Calculated properties

Within r2SCAN+rVV10, C14H15N5S (P-1) is found to have a formation enthalpy of 0.01 eV atom⁻¹. Within r2SCAN+rVV10, monoclinic SnBa3P3 (P21/c, monoclinic) is found to have a band gap pressure coefficient of -15.6 meV/GPa, a computed band-gap deformation potential dE_g/d ln V of 0.65 eV, a computed direct-gap volume deformation potential aV of 0.46 eV and a bulk modulus B of 41.3 GPa. Within r2SCAN with spin–orbit coupling, monoclinic Be2ZnCl6 (C2/c, monoclinic) is found to have a valence-band spin splitting of 0.00 meV, a valence-band linear Rashba/Dresselhaus spin-splitting coefficient of 0.00 eV Å, a spin-splitting energy ΔE (CB) of 0.00 meV and a CB spin-splitting coefficient α of 0.00 eV Å. orthorhombic Ga4NiEr (Cmcm, orthorhombic) was studied in r²SCAN, where its average net Bader charge per Er atom equals 1.54 e, its average net Bader charge per Ni atom equals -0.77 e and its average net Bader charge per Ga atom equals -0.19 e. Dy4N2Te3 (P21/c) was studied in r2SCAN+rVV10, where its cell volume per atom equals 25.6 Å3/atom. tetragonal RuWV (P4/nmm, tetragonal) was studied in r²SCAN, where its worst-axis ρ0λ equals 15.1 ×10⁻¹⁶ Ω m². Within r²SCAN, CrNi15Sb4 (P4/mmm) is found to have a Cr 3d orbital occupancy per atom of 5.1, an occupied Cr 3d band center relative to the Fermi level of -2.27 eV, a Ni 3d orbital occupancy per atom of 8.9, an occupied Ni 3d band center relative to the Fermi level of -2.05 eV, a Sb 5s orbital occupancy per atom of 1.6 and an occupied Sb 5s band center relative to the Fermi level of -11.11 eV. triclinic C12H11N3O7 (P-1, triclinic) was studied in r2SCAN+rVV10, where its effective hole mass at 4 degrees from the direction perpendicular to the a–c plane equals 8.7 mₑ and its hole effective mass at 2 degrees from the crystallographic a direction equals 15 mₑ.